First-principles data

crystal & symmetry & method & remark & highest-frequency Γ mode without LO–TO splitting [1/cm] \\
\hline
trigonal Mg₂Y₃Sn & P3̄m1, #164 & DFT (PBEsol) & without LO-TO splitting & 235 \\